r²SCAN ΔSCF on r²SCAN+rVV10 geometries predicts that a Hf atom (in Cl2Hf; bonded to 2 Cl, and to 3 O of the surface) of the adsorbed product of the step HfCl3* → HfCl2* + Cl* (earlier: HfCl4 dissociates at its bond to Cl) on bare (1̄11) surface of monoclinic HfO₂ (0.76 nm⁻² coverage) (remark: not checked against measurements; the product may have lower forms; less sure for a transition metal in a compound) has an E_B(Hf 4f7/2) − E_B(Hf 4f7/2 of Hf bonded to 4 Cl in gas-phase HfCl₄) of -2.58 eV, a Hf 4f7/2 CLS in the initial-state approximation, relative to Hf bonded to 4 Cl in an isolated HfCl₄ molecule of -1.46 eV and a Hf 4f7/2 final-state shift (screening part only) vs. Hf bonded to 4 Cl in HfCl₄(g) of -1.12 eV.
r²SCAN ΔSCF on r²SCAN+rVV10 geometries gives a Hf atom (in C11H13Hf; bonded to 11 C, and to 2 O of the surface) of reacted HfCp2Me2 (split into C11H13Hf (on O) and CH3 (on Mo)) on Mo(110) surface with a 1/2 ML (2×1) oxygen overlayer in threefold sites (0.89 nm⁻² coverage) (remark: not checked against measurements; other products may be lower; less sure for a transition metal in a compound) a core-level Hf 4f7/2 binding-energy shift (relative to Hf bonded to 12 C in gaseous HfCp2Me2, after adding the adsorbate-free surface's work function) of 0.26 eV, an initial-state part of the Hf 4f7/2 shift (relative to Hf bonded to 12 C in gaseous HfCp2Me2, after adding the adsorbate-free surface's work function) of 2.08 eV and a final-state (screening) part of the Hf 4f7/2 shift (relative to Hf bonded to 12 C in gaseous HfCp2Me2, after adding the adsorbate-free surface's work function) of -1.82 eV.
r²SCAN ΔSCF on r²SCAN+rVV10 geometries gives a Hf atom (bonded to 4 I, and to 2 Si of the surface) of intact adsorbed HfI4 on bare Si(100) in the p(2×2) buckled-dimer reconstruction (0.85 nm⁻² coverage) (remark: not checked against measurements; less sure, as electrons probably drifted into a level that the hole pulls down; less sure for a transition metal in a compound) an E_B(Hf 4f7/2) − E_B(Hf 4f7/2 of Hf bonded to 4 I in gas-phase HfI₄) of -2.34 eV and a Hf 4f7/2 final-state shift (screening part only) vs. Hf bonded to 4 I in HfI₄(g) of -1.96 eV.
PBEsol ΔSCF on r²SCAN+rVV10 geometries predicts that a Hf atom (in C6H18HfN3; bonded to 3 N, and to O and 2 Ru of the surface) of the adsorbed product of the step Hf(NMe2)4 → Hf(NMe2)3* + NMe2* on Ru(0001), with a quarter layer of O in hcp hollows (2×2) (coverage 0.99 per nm²) (remark: not checked against measurements; the product may have lower forms; less sure for a transition metal in a compound) has a core-level Hf 4f7/2 binding-energy shift (relative to Hf bonded to 4 N in gaseous Hf(NMe2)4, after adding the adsorbate-free surface's work function) of 0.24 eV.
PBEsol ΔSCF on r²SCAN+rVV10 geometries predicts that a Hf atom (in C6H20HfN3O3Sn; bonded to 3 O and N, and to 2 O of the surface) of the adsorbed product of the step Hf-O-H* + Sn(NMe2)4 → Hf-O-Sn(NMe2)3* + HNMe2 (earlier: HfCl4 binds at O-H and loses Cl as HCl, then H2O replaces the grafted group's Cl with OH, releasing HCl (three times)) on (101) surface of α-cristobalite SiO₂ with a single-silanol density of 4.9 nm⁻² (0.61 nm⁻² coverage) (remark: not checked against measurements; the product may have lower forms; less sure for a transition metal in a compound) has an E_B(Hf 4f7/2) − E_B(Hf 4f7/2 of Hf bonded to 4 Cl in gas-phase HfCl₄) of -1.99 eV.
PBEsol ΔSCF on r²SCAN+rVV10 geometries predicts that a Hf atom (in C8H25HfN4; bonded to 4 N, and to O of the surface) of reacted Hf(NMe2)4 (turned into C8H25HfN4 (with H from the slab, on O)) on OH- and NH-covered beta-phase Si₃N₄(0001) (6.0 and 6.0 per nm², respectively) (0.67 nm⁻² coverage) (remark: not checked against measurements; the surface is metastable, as it has a lower form; other products may be lower; less sure for a transition metal in a compound) has a Hf 4f7/2 BE shift vs. Hf coordinated by 4 N in a free TDMAH molecule of 0.41 eV.
HSE06 ΔSCF on r²SCAN+rVV10 geometries gives a Hf atom (in C9H24HfN3; bonded to 3 N, and to O of the surface) of the adsorbed product of the step O-H* + Hf(NEtMe)4 → O-Hf(NEtMe)3* + HNEtMe on (2×1)-reconstructed Ge(100) surface with one Ge–OH and one Ge–H per dimer, all Ge–OH on the same side of the row (0.78 nm⁻² coverage) (remark: not checked against measurements; the product may have lower forms; less sure for a transition metal in a compound) a chemical shift of the Hf 4f7/2 binding energy relative to hafnium bonded to 4 nitrogen atoms in gaseous tetrakis(ethylmethylamido)hafnium of -0.18 eV.
r²SCAN ΔSCF on r²SCAN+rVV10 geometries predicts that a Hf atom (bonded to 4 Cl, and to 4 W of the surface) of intact adsorbed HfCl4 on bare (110)-oriented tungsten surface (0.88 nm⁻² coverage) (remark: not checked against measurements; less sure for a transition metal in a compound) has a Hf 4f7/2 BE shift from Hf with 4 bonded Cl neighbors in HfCl₄ vapor (WF of the adsorbate-free surface added) of -4.18 eV, a Hf 4f7/2 binding-energy shift excluding final-state relaxation, with the pre-adsorption surface work function added (reference: Hf bonded to 4 Cl in gas-phase HfCl₄) of -1.09 eV and a screening contribution to the Hf 4f7/2 binding energy shift with respect to Hf bound to 4 Cl in gaseous HfCl₄, with the work function of the adsorbate-free surface added of -3.09 eV.
HSE06 ΔSCF on r²SCAN+rVV10 geometries predicts that a Hf atom (in C6H18HfN3; bonded to 3 N, and to 3 O of the surface) of the adsorbed product of the step O-H* + Hf(NMe2)4 → O-Hf(NMe2)3* + HNMe2 on hydroxylated hexagonal La2O3(0001), with 10.0 OH per nm² (coverage 0.83 per nm²) (remark: not checked against measurements; one of several forms of this termination; the surface is metastable, as it has a lower form; the product may have lower forms; a little less sure, as it converged slowly; less sure for a transition metal in a compound) has a Hf 4f7/2 BE shift vs. Hf coordinated by 4 N in a free TDMAH molecule of -1.51 eV.